Q: What does r²SCAN+rVV10 give for triclinic Sr5Ta6O20 (P-1, triclinic)?
A: The mean atomic volume is 14 Å^3/atom.

Q: What does r²SCAN+rVV10 give for tetragonal BiZnO2F (P4mm, tetragonal)?
A: The mean atomic volume is 14 Å^3/atom.

Q: What does DFT-r2SCAN give for hexagonal AlAs2O6 (P63, hexagonal)?
A: The mean atomic volume is 12 Å^3/atom.

Q: What does DFT-r2SCAN give for Ba5In2Hf2O11F2 (I4/mmm)?
A: The mean atomic volume is 16 Å^3/atom.

Task: estimate the r²SCAN+rVV10 result for cubic BaSrGaSbO6 (F-43m, cubic).
Answer: mean atomic volume 13 Å^3/atom

Task: estimate the DFT-r2SCAN result for orthorhombic Ca2Nb3Ge4 (Pnma, orthorhombic).
Answer: mean atomic volume 19 Å^3/atom

Task: estimate the DFT-r2SCAN result for K3Cu2GeP3 (Cmcm).
Answer: mean atomic volume 23 Å^3/atom

Task: estimate the DFT-r2SCAN result for NiCuZnSn (F-43m).
Answer: mean atomic volume 14 Å^3/atom

Task: estimate the r²SCAN+rVV10 result for orthorhombic Zn4Se3Cl2 (Pmn21, orthorhombic).
Answer: mean atomic volume 23 Å^3/atom

Task: estimate the DFT-r2SCAN result for orthorhombic MgCd2ZnO4 (Imma, orthorhombic).
Answer: mean atomic volume 11 Å^3/atom

Q: What does r²SCAN+rVV10 give for rhombohedral AuSn2Se4 (R-3m, rhombohedral)?
A: The mean atomic volume is 27 Å^3/atom.

Task: estimate the DFT-r2SCAN result for cubic WMo2Al (Fm-3m, cubic).
Answer: mean atomic volume 15 Å^3/atom